Simulation summary

YScAs (P4/nmm) was studied in DFT-PBEsol, where its DOS within ~0.2 eV of E$_F$ equals 0.768 states/eV per atom. The (1 0 0) face of As1 Ba1 Ga1 Rh2 (I4mm, #107) (8.4 Å thick) was studied in MVS, where its DOS within ~0.2 eV of E$_F$ equals 0.516 states/eV per atom. Co1 Fe5 Mn2 (P$\bar{6}$m2, #187) was studied in DFT-r2SCAN, where its DOS within ~0.2 eV of E$_F$ equals 0.915 states/eV per atom and its spin polarization P close to the Fermi level equals -68.00 %. Y5RuCu4 (P4/mmm) was studied in BEEF-vdW, where its DOS within ~0.2 eV of E$_F$ equals 0.661 states/eV per atom. Mn1 Pt3 (P6$_3$/mmc, #194) was studied in HSEsol, where its DOS within ~0.2 eV of E$_F$ equals 0.475 states/eV per atom, its spin polarization P close to the Fermi level equals -2.84 % and its max. atomic spin moment m$_s$ equals 4.275 μB. As measured, Mn1 Pt3 (Cu3Au type, Pm-3m) has an ordered moment of 3.64 μB (for Mn, ordered state). Within mBEEF, the (110) surface of FeCr2Se4 (C2/m) (17.0 Å film) is found to have a DOS within ~0.2 eV of E$_F$ of 0.339 states/eV per atom, a spin polarization P close to the Fermi level of 34.16 % and a max. atomic spin moment m$_s$ of 3.304 μB. Within DFT-PBEsol, the (0 0 1) face of Ir1 O4 Sc1 (P2$_1$/c, #14) (10.6 Å thick) is found to have a DOS within ~0.2 eV of E$_F$ of 0.619 states/eV per atom. The (1 0 0) face of Mn1 Ni3 (I4/mmm, #139) (7.0 Å thick) was studied in BEEF-vdW (remark: not the ground state), where its DOS within ~0.2 eV of E$_F$ equals 1.191 states/eV per atom, its spin polarization P close to the Fermi level equals -45.43 % and its max. atomic spin moment m$_s$ equals 3.813 μB. Within vdW-DF-C09, a nanosheet of Cr1 S8 Sb3 (R$\bar{3}$m, #166) (1 ML) is found to have a DOS within ~0.2 eV of E$_F$ of 0.368 states/eV per atom, a spin polarization P close to the Fermi level of -22.34 % and a max. atomic spin moment m$_s$ of 1.762 μB. Within r2SCAN+SOC, Pt1 Si2 Zr2 (Immm, #71) is found to have a DOS within ~0.2 eV of E$_F$ of 0.507 states/eV per atom. A slab model of the (100) surface of Co3 Ni2 Pt1 (ca. 11 Å thick, in the ordered crystal's own setting, outermost Ni sites occupied by Cu) was studied in HISS (remark: doubtful: the cells may be in different spin or electronic states, so their differences needn't come from the stated change), where its DOS within ~0.2 eV of E$_F$ equals 0.214 states/eV per atom, its spin polarization P close to the Fermi level equals 0.68 % and its max. atomic spin moment m$_s$ equals 2.365 μB. Within HSE03, the (0 1 0) face of C3 Si1 Ta3 Ti1 (Cm, #8) (7.6 Å thick) is found to have a DOS within ~0.2 eV of E$_F$ of 0.381 states/eV per atom. Within DFT-HSE06, the (1 0 0) face of Al1 Mo1 (P4/nmm, #129) (6.4 Å thick) is found to have a DOS within ~0.2 eV of E$_F$ of 0.599 states/eV per atom. Within DFT-HSE06, the (1 1 0) face of C3 Hf2 Mo2 (C2/m, #12) (9.0 Å thick) is found to have a DOS within ~0.2 eV of E$_F$ of 0.274 states/eV per atom. Within r2SCAN+D4, the (10$\bar{1}$0) face of Al1 Cu5 (P$\bar{6}$2m, #189) (11.5 Å thick) is found to have a DOS within ~0.2 eV of E$_F$ of 0.358 states/eV per atom. Within vdW-DF2, the (0001) face of Bi2 N1 Ti6 (P$\bar{3}$m1, #164) (4.8 Å thick) is found to have a DOS within ~0.2 eV of E$_F$ of 1.640 states/eV per atom. Within DFT-HSE06, a slab model of the (110) surface of Ag1 Ni2 Si1 (ca. 8 Å thick, in the ordered crystal's own setting, outermost Ag sites occupied by Au) is found to have a DOS within ~0.2 eV of E$_F$ of 0.309 states/eV per atom. The (1 0 0) face of Al2 Ni1 (Immm, #71) (6.2 Å thick) was studied in vdW-DF-cx, where its DOS within ~0.2 eV of E$_F$ equals 0.396 states/eV per atom. The (0 0 1) face of Ag4 Pt7 (C2/m, #12) (13.4 Å thick) was studied in r2SCAN+SOC, where its DOS within ~0.2 eV of E$_F$ equals 0.803 states/eV per atom. Within DFT-r2SCAN, a slab model of the (0001) surface of Cu2 Sn3 (approx. thickness 13 Å, Al instead of the outermost Sn) (remark: doubtful) is found to have a DOS within ~0.2 eV of E$_F$ of 0.483 states/eV per atom. The (001) surface of La2Sb (Pnma) (10.5 Å film) was studied in HSE12, where its DOS within ~0.2 eV of E$_F$ equals 0.783 states/eV per atom. The (10-10) surface of HfTaN2 (P-3m1) (5.2 Å film) was studied in r2SCAN+SOC, where its DOS within ~0.2 eV of E$_F$ equals 0.343 states/eV per atom. Within r2SCAN+rVV10, Ni3Ag3Sn2 (R-3m) is found to have a DOS within ~0.2 eV of E$_F$ of 0.400 states/eV per atom. Within rMS-RPBEl, the (100) surface of AuCu5 (Cmmm) (3.7 Å film) is found to have a DOS within ~0.2 eV of E$_F$ of 0.310 states/eV per atom.